DFT results

Crystal, Space group, Case, Theory, Remark, Result
NaLiZnO2, C2/m, -, DD-r2SCANH with spin-orbit coupling, -, excess of the smallest direct bandgap over the fundamental bandgap at the DD-r2SCANH level 0.00 eV
LiRh2P, "Fm-3m, #225", -, PBEsol with the coupling to phonons, -, electronic heat capacity coefficient γel 3.79 mJ/(mol K²)
HfCoAs, F-43m, temperature: 300, "Boltzmann equation in PET-OMat, on a structure that the potential relaxed and DFT didn't", -, "MLIP-BTE ⟨κ_lat⟩ at 300 K 15.79 W/m-K; maximum directional lattice thermal conductivity κ_lat at T = 300 K (BTE with MLIP force constants) 15.79 W/m-K; lattice thermal conductivity along the least conductive direction at 300 K (BTE, machine-learned potential) 15.79 W/m-K; max/min LTC anisotropy at 300 K (MLIP-BTE) 1.00; average isotopically pure lattice thermal conductivity at 300 K (BTE, machine-learning potential) 15.88 W/m-K; MLIP-BTE average phonon linewidth normalized by frequency at 300 K 0.6 %"
Li2C2O4, "P21/c, #14", -, HSE06+D3, -, atomic volume 9 Å^3/atom
ThNCl, "P4/nmm, #129", -, r2SCAN+D4, -, calculated Kane energy parameter of the lowest vertical band-to-band transition 0.00 eV
KNaCl2, P4/mmm, -, r2SCAN+rVV10, -, total magnetic moment per atom 0.0 μ_B/atom
LuRh2Sn, "Fm-3m, #225", -, r²SCAN, -, atomic volume 17 Å^3/atom
Li8GeO6, Cm, -, "a calculation of effective masses (r2SCAN on HSE06's structure, without spin-orbit coupling)", -, lowest hole effective mass in any crystal direction 3.68 m0; maximum eigenvalue of the hole effective-mass tensor 11.94 m0; vertical energy spacing from the valence band edge to the next band below 0.15 eV; smallest splitting between the lowest and next conduction bands near the conduction band minimum 2.96 eV; closest approach in energy of the top valence band to the next lower band around the VBM 0.00 eV
Ca2HfTiO6, "R3, #146", -, r²SCAN, -, D_calc 5.50 g/cc; E_hull (compound itself excluded from the hull) 29 meV per atom; cohesive energy 6.75 eV atom⁻¹
CaIr2Si2, "I4/mmm, #139", -, "r2SCAN+rVV10, from the optical spectrum", -, intraband plasma frequency 4.59 eV
RaZn2P2, "P-3m1, #164", -, r²SCAN, -, electron density-of-states effective mass 1.57 m0; lightest principal electron mass 0.33 m0; largest principal value of the conduction-band effective mass tensor 0.86 m0; energy separation to the next conduction band at the CBM 1.17 eV; hole density-of-states effective mass 0.93 m0; lowest hole effective mass in any crystal direction 0.36 m0
RbOs2P2, "I4/mmm, #139", -, r²SCAN, -, r2SCAN resistivity of a square wire of width 8 nm at 300 K 26.2 μΩ·cm
Li3AuSe2, "R-3c, #167", -, r2SCAN+rVV10, without LO-TO splitting, highest phonon wavenumber at q = 0 (without LO–TO splitting) 325 cm-1
Mg2AuAl3, "P63/mmc, #194", -, r²SCAN, -, flat-surface absorptance averaged over the solar spectrum 27 %; plasmonic quality factor −ε1/ε2 at 300 nm 1.68; reflectivity at 300 nm 75 %; visible light transmittance of a film 10 nm thick 13 %; difference in reflectivity between polarization directions at a wavelength of 300 nm 0 points; second-largest principal plasma energy ħω_p as a fraction of the largest 1
Re2Al3Ge, "P4mm, #99", -, r²SCAN, -, total magnetic moment per atom 0.1 μ_B/atom
Ta2O4IBr, "Amm2, #38", -, "r2SCAN, of the electrons alone", -, linear birefringence 0.263; refr. index 2.384
Rb2GaBrF4, "P4/mmm, #123", -, r²SCAN, -, electronic part of the relative permittivity at the r²SCAN level 2.44
AlIrS, P213, -, r²SCAN, -, D_calc 8.29 g/cc; E_hull (compound itself excluded from the hull) 645 meV per atom; cohesive energy 4.86 eV atom⁻¹; total DOS at the Fermi energy 0.53 per eV per atom
CaMgSi, F-43m, -, r²SCAN, -, total magnetic moment per atom 0.0 μ_B/atom
SnNb2S4, "R-3m, #166", -, r²SCAN, -, D_calc 4.96 g/cc; E_hull (compound itself excluded from the hull) 44 meV per atom; cohesive energy 5.07 eV atom⁻¹; total DOS at the Fermi energy 0.56 per eV per atom
SrYS2, "R-3m, #166", -, "r2SCAN, for the best-conducting or the mean polarisation", -, lowest plasmon energy for the most conductive or the average polarisation 2.22 eV
ZrNi2Zn, "Fm-3m, #225", -, r²SCAN, -, atomic volume 14 Å^3/atom
SrZn2O3, Cmc21, -, "r2SCAN, for one domain at 0 K", -, absolute c-axis piezoelectric strain coefficient d33 16.4 pC/N
AcZrO2N, "Pnma, #62", -, r2SCAN+rVV10, -, total magnetic moment per atom 0.0 μ_B/atom